Simulation summary

r2SCAN+rVV10 run on amorphous InGaZnO4, reaction Ga-O + HCl → Ga-Cl + H-O of one molecule with one Ga-O bond, at one 1.91 Å bond picked for a low transition state and for a low product, with the attacked Ga bonded to 5 O, and the leaving O to 3 Ga at angles of 125° and 131° to the bond, in the product (remark: a learned potential made the glass; other bonds change too; the molecule falls apart with no barrier) finished: atoms-in-molecules (AIM) charge on the Ga undergoing attack = 1.89 e, partial charge (Bader) on the leaving O = -1.30 e, Bader charge of the molecule-derived Cl = -0.70 e, partial charge (Bader) on the transferred H = 0.62 e